Simulation summary

CNH adsorbed on Ir(111) / rev-vdW-DF2 / closest C(ads)–Ir(surf) contact 1.86 angstrom / intra-adsorbate C–N bond length 1.19 angstrom / intra-adsorbate N–H bond length 1.01 angstrom